First-principles data

[HISS] InGa3P3As (space group R3m), (11-20) surface, 7.9 Å film: valence band maximum below the vacuum level = 5.92 eV
[HSE06 hybrid DFT] Pd3CuIn2 (110) (space group P4/mmm), 4.6 Å film (remark: doubtful): workfunction = 4.45 eV
[GGA-PBEsol] uranium borocarbide (UBC) (space group Cmcm), neutral boron vacancy, 24-atom cell: mean density of states in a window of roughly ±0.4 eV centred on EF = 1.310 states/eV per atom
[HSE06 hybrid DFT] cubic boron phosphide (110), 9.6 Å film: CBM depth below vacuum = 4.84 eV
[r2SCAN meta-GGA] HfTiNbSn (110) (space group P4mm), 12.3 Å film: mean density of states in a window of roughly ±0.2 eV centred on EF = 0.921 states/eV per atom
[HSE06 hybrid DFT] Cu2SnTe3 (space group Cm), Na substituting for Sn, 1 in 5: mean density of states in a window of roughly ±0.4 eV centred on EF = 0.287 states/eV per atom
[MACE-MPA-0 (machine-learned potential)] Al5Sb3Te3 (space group Pm), tellurium-site bromine (2-fold site), 1 in 9: substitution energy E_sub = -0.81 eV
[r2SCAN meta-GGA] Co2Pt2Ni3 (11-20) (space group R-3m), 5.2 Å film: nearest-neighbor distance averaged over all atoms = 2.406 Å, z_max − z_min of the slab's atomic positions = 4.092 Å, min. internuclear distance = 2.343 Å
[HSEsol] Ru2Pt3 (space group R-3m): mean density of states in a window of roughly ±0.2 eV centred on EF = 0.833 states/eV per atom
[r2SCAN meta-GGA] Fe2Ir3 (space group R-3m), (10-11) surface, 9.2 Å film: magnetic moment = 1.43 μB/atom
[GGA-PBEsol] Ta6NbCo6 (space group R-3m): computed energy band gap = 0.00 eV
[GGA-PBEsol] FePtNi2 (space group I4/mmm): mean density of states in a window of roughly ±0.4 eV centred on EF = 0.910 states/eV per atom, spin polarization around the Fermi energy = -50.80 %, largest local spin magnetic moment μ_spin = 3.055 Bohr magnetons
[GGA-PBEsol] CsCr5Se8 (space group C2/m), neutral native chromium interstitial, 28-atom cell (remark: doubtful: it relaxed to a cell whose proportions differ from the given one's by over 8%): total spin magnetic moment of the cell = 34.66 Bohr magnetons, largest local spin magnetic moment μ_spin = 3.403 Bohr magnetons
[PET-OMat-S (machine-learned potential)] Sn2GeSi9 (space group P3m1), neutral Sn vacancy (next to 3 Ge and 1 Si), 48-atom cell, from the pure elements: formation energy = 1.14 eV
[r²SCAN+rVV10] Sc3Au2Ga4 (space group C2/m): mean density of states in a window of roughly ±0.4 eV centred on EF = 0.455 states/eV per atom
[r2SCAN meta-GGA] Mo2Si (space group I4/mcm): mean density of states in a window of roughly ±0.4 eV centred on EF = 0.691 states/eV per atom